Simulation summary

Formula	Symmetry	Method	Griffith fracture toughness (RPA) [MPa √m]
ThH2S	Pmmn	derived from r2SCAN, and from the RPA on the lowest face (on RPBE's orbitals, with r2SCAN's relaxation)	0.46